Calculated properties

r2SCAN+D3(BJ)+SOC gives SnHg3Se4 (space group Pmn21) a m_e* of 0.34 m_0.

HSE06 gives RaSnF6 (space group R-3) a m_e* of 0.55 m_0.